Computed values

compound, system, method, remark, reaction energy (from the separated reactants to the adsorbed products) [eV]
amorphous HfO2 with 6.7 OH per nm², "reaction HfCl4 → HfCl3* + Cl* at a full inhibitor layer of pinacolborane (bound by HBpin + H* → BC6H12O2* + H2; 3.3 per nm²), less one molecule per cell,, 1.19 nm² cell", r2SCAN+rVV10, not checked against measurements; one patch of a glass that a learned potential made, -1.32